First-principles data

- clean (100)-oriented TiN surface, reaction RuCpEt(CO)2 → Ru(C5H5)Et(CO)* + CO* (RuCpEt(CO)2 = dicarbonyl(cyclopentadienyl)(ethyl)ruthenium) at a full inhibitor layer of aniline (bound by aniline → C6H6N* + ½ H2; 4.5 per nm²), less one molecule per cell,, 1.78 nm² cell: r2SCAN+rVV10 (remark: not checked against measurements) energy of the adsorbed products relative to the separated reactants 0.79 eV
- fluorine-functionalized amorphous HfO2 at a coverage of 6.7 F/nm², reaction [C4H9S]* + Ru(tmm)(CO)3 → [C4H9S]Ru(tmm)(CO)2* + CO (Ru(tmm)(CO)3 = tricarbonyl(trimethylenemethane)ruthenium) at a full inhibitor layer of butanethiol (bound by BuSH + F* → C4H9S* + HF; 4.2 per nm²), less one molecule per cell,, 1.19 nm² cell: rev-vdW-DF2//r2SCAN+rVV10 (remark: not checked against measurements; one patch of a glass that a learned potential made; the slab has a lower form) energy of the adsorbed products relative to the separated reactants 0.83 eV
- amorphous SiO2 with 4.1×10¹⁴ OH/cm², reaction C4H7O2* + H2O → nPrCOOH + OH* at a full inhibitor layer of butanoic acid (bound by nPrCOOH + OH* → C4H7O2* + H2O; 3.4 per nm²), 1.45 nm² cell: ωB97M-V//r2SCAN+rVV10 (remark: r2SCAN+rVV10 missed its lab check on layers' densities and losses; one patch of a glass that a learned potential made; the slab has a lower form) energy of the adsorbed products relative to the separated reactants -0.73 eV, ΔEr for non-interacting reactants going to non-interacting products 0.47 eV, reaction energy from the separated reactants to the separated products, with the surface annealed 0.25 eV, desorption energy of the gaseous by-product 1.19 eV
- bare W(110), reaction W(CO)6 → W(CO)5* + CO* at a full inhibitor layer of aniline (bound by aniline → C6H6N* + ½ H2; 2.7 per nm²), less one molecule per cell,, 1.48 nm² cell: optB88-vdW//r2SCAN+rVV10 (remark: not checked against measurements; other bonds change too) energy of the adsorbed products relative to the separated reactants -3.42 eV
- bare Ru(0001), reaction MeSO3H → CH3O3S* + H* (by C-H scission; MeSO3H = methanesulfonic acid), 1.01 nm² cell: r2SCAN+rVV10 (remark: not checked against measurements) adsorbed-product state energy with respect to the isolated reactants (with annealing of the surface) -1.90 eV